compound	system	functional	remark	result
Cl/Si(100)-(2×1) with Cl-Si-Si-Cl dimers	etch step (*Si)2(*SiCl)Si• + CH3F(g) → (*Si)2(*SiCl)SiF + CH3(g) (the dangling bond taking F from CH3F), lateral cell size: 1.18 nm²	RPBE//r2SCAN+rVV10	not checked against measurements	adsorption energy before reaction (negative if bound) 0.04 eV; reaction energy (from the separated reactants to the separated products) -0.69 eV; reaction energy (from the separated reactants to the adsorbed products, before desorption) -0.63 eV; desorption energy of the gaseous product -0.06 eV
otherwise H-terminated Ge(110)	reaction SiH3Cl(g) → SiH2Cl* + H* (dissociative adsorption) at two bonded surface atoms (bare Ge and bare Ge), 1.36 nm² simulation cell	HSE06-D3(BJ)//r2SCAN+rVV10 with a CCSD(T) cluster correction	not checked against measurements	adsorption energy before reaction (negative if bound) -0.38 eV; reaction energy (from the separated reactants to the product) -1.79 eV
clean Si(001) 2×1	reaction AsH2C(CH3)3(g) → AsHC(CH3)3* + H* (dissociative adsorption; AsHC(CH3)3 goes to the Si atom and H to the Ge atom) at neighbouring atoms of two dimers in one row (bare Si and bare Ge), 2.36 nm² simulation cell	HSE06-D3(BJ)//r2SCAN+rVV10	not checked against measurements	adsorption energy before reaction (negative if bound) -1.72 eV
clean, OH-free siloxane surface of α-quartz SiO₂(0001)	reaction BCl3 → BCl2* + Cl* (dissociative adsorption), computational cell spanning 1.44 nm^2	HSE06-D3(BJ)//r2SCAN+rVV10 with a ωB97M-V cluster correction	not checked against measurements	adsorption energy before reaction (negative if bound) -0.42 eV
aminated monoclinic HfO2(001), with 3.8 bridging NH2 and 3.8 bridging OH per nm²	reaction N-H* + Hf(NMe2)4 → N-Hf(NMe2)3* + HNMe2 (first ligand exchange), 1.06 nm² simulation cell	HSE06-D3(BJ)//r2SCAN+rVV10	not checked against measurements	adsorption energy before reaction (negative if bound) -1.67 eV; reaction energy (from the separated reactants to the separated products) -1.39 eV; reaction energy (from the separated reactants to the separated products, at the best site found) -1.53 eV; reaction energy (from the separated reactants to the adsorbed products, before desorption) -1.77 eV; desorption energy of the gaseous product 0.38 eV
otherwise H-covered 4H-SiC(000-1)	reaction H(g) + CH3* → CH4(g) (abstraction by a radical) at a surface C atom, a neighbouring C bears H, 0.98 nm² cell	rev-vdW-DF2//r2SCAN+rVV10	not checked against measurements	adsorption energy before reaction (negative if bound) -0.02 eV; reaction energy (from the separated reactants to the separated products) -1.01 eV; reaction energy (from the separated reactants to the adsorbed products, before desorption) -1.15 eV; desorption energy of the gaseous product 0.15 eV
fluorinated ZnO(101̄0) in the wurtzite structure, 11.9×10¹⁴ F/cm²	ligand transfer F* + SiCl(CH3)3 → Cl* + SiF(CH3)3, which hands Cl to a top Zn atom (originally bonded to 4 F and 1 O), in-plane supercell area: 1.34 nm2	RPBE//r2SCAN+rVV10	not checked against measurements; the surface is metastable, as it has a lower form	adsorption energy before reaction (negative if bound) 0.49 eV; reaction energy (from the separated reactants to the separated products) -0.77 eV; reaction energy (from the separated reactants to the adsorbed products, before desorption) 0.33 eV; desorption energy of the gaseous product -1.09 eV
β-Si₃N₄(0001) surface with 6.0 OH groups and 6.0 NH groups per nm²	etch step (*N)2(*NH)SiF + HF(g) → (*N)2SiF2···*NH2 (HF adding across the Si-N back bond (to *NH)), lateral cell size: 1.50 nm²	HSE06-D3(BJ)//r2SCAN+rVV10 with a CCSD(T) cluster correction	not checked against measurements; the surface is metastable, as it has a lower form	adsorption energy before reaction (negative if bound) -0.35 eV; reaction energy (from the separated reactants to the product) 0.45 eV
zinc-blende ZnS(110), with one H2S for each top Zn, a third of them split into SH and H	etch step *Zn + *SH + HBr(g) → *Zn-Br + H2S(g) (HBr turning SH into H2S), in-plane supercell area: 1.22 nm2	ωB97M-V//r2SCAN+rVV10	not checked against measurements; the reference surface relaxed to a lower form	adsorption energy before reaction (negative if bound) -0.28 eV; reaction energy (from the separated reactants to the separated products) -0.61 eV; reaction energy (from the separated reactants to the separated products, at the best site found) -0.63 eV
fluorinated monoclinic ZrO2(-111), with 18.0 F per nm²	ligand transfer F* + HBr → Br* + HF, which hands Br to a top Zr atom (originally bonded to 5 F and 3 O), 1.33 nm² cell	RPBE//r2SCAN+rVV10	not checked against measurements; the starting site has a lower form; the surface is metastable, as it has a lower form	adsorption energy before reaction (negative if bound) 0.26 eV
hydroxylated β-Ga₂O₃(010) with 5.8 terminal and 5.8 bridging OH/nm²	reaction O-H* + Hf(NEtMe)4 → O-Hf(NEtMe)3* + HNEtMe (first ligand exchange), 1.37 nm² simulation cell	rev-vdW-DF2//r2SCAN+rVV10	not checked against measurements	adsorption energy before reaction (negative if bound) -1.41 eV; reaction energy (from the separated reactants to the separated products) -1.34 eV; reaction energy (from the separated reactants to the separated products, at the best site found) -1.83 eV; reaction energy (from the separated reactants to the adsorbed products, before desorption) -2.08 eV; desorption energy of the gaseous product 0.74 eV
AlN(101̄0) clean surface	reaction Al(CH3)3(g) → Al(CH3)2* + CH3* (dissociative adsorption; Al(CH3)2 goes to the N atom and CH3 to the Al atom) at two bonded surface atoms (bare Al and bare N), 1.23 nm² simulation cell	r2SCAN+rVV10	not checked against measurements	adsorption energy before reaction (negative if bound) -3.02 eV; reaction energy (from the separated reactants to the product) -3.12 eV
clean InP(001)-2×4 with mixed dimers	reaction H2O(g) → OH* + H* (dissociative adsorption; OH goes to the In atom and H to the P atom) at the two atoms of one dimer (bare In and bare P), 2.77 nm² cell	r2SCAN+rVV10	not checked against measurements	adsorption energy before reaction (negative if bound) -0.63 eV; reaction energy (from the separated reactants to the product) -0.48 eV
Pt(111), with a quarter layer of O in fcc hollows (2×2)	reaction Ru(dmbd)(CO)3 → Ru(dmbd)(CO)2* + CO* (dissociative adsorption; dmbd = 2,3-dimethylbutadiene), 1.07 nm² simulation cell	rev-vdW-DF2//r2SCAN+rVV10	not checked against measurements	adsorption energy before reaction (negative if bound) -1.23 eV; reaction energy (from the separated reactants to the product) -1.73 eV